Computed values

HSE06 on r2SCAN geometries gives a Ga atom (bonded to 5 O; 3.40 Å from the defect) at an O vacancy (charge +2; the missing O was bonded to 2 In and 2 Zn; nearest metals In at 2.4 Å, Zn at 2.4 Å, Zn at 2.5 Å, In at 2.7 Å and Ga at 3.4 Å) in low-density a-InGaZnO4 model with ρ = 5.24 g·cm⁻³ (remark: such values missed their lab check; a learned potential made the glass) a quadrupole interaction constant C_Q of the ⁷¹Ga nucleus of 12.8 MHz.